First-principles data

[DFT-r2SCAN] GaAs in #216, selenium on the arsenic sublattice at the Ga-core 90° Shockley partial dislocation, Burgers vector 1/6⟨112⟩, line along ⟨110⟩, glide plane (111), core structure: glide set, with the double-period reconstruction, one defect per 16.0 Å of line: dNN(Se) at the dislocation core, q = +1 = 2.51 Å, Löwdin atomic charge of Se at the dislocation core (defect charge state +1) = -0.02 e, lowest-energy site to core center distance (q = +1) = 0.8 Å, ΔV/V (Voronoi) of its most favorable site in the clean core (q = +1) = 2.0 %